RPBE ΔSCF on r²SCAN+rVV10 geometries gives a surface Ti atom (bonded to 5 N, and to I of the adsorbate; 0.1 Å below the adsorbate-free surface's top heavy atom; one of 2 alike) beside the adsorbed product of the step SiH2I2 → SiH2I* + I* on bare TiN (100) substrate (at a coverage of 0.86/nm²) (remark: its lab check passed, but had no case like this; the program warned about the relaxation's electronic state; the product may have lower forms) a ΔEB(Ti 2p3/2) relative to the substrate line of 0.17 eV.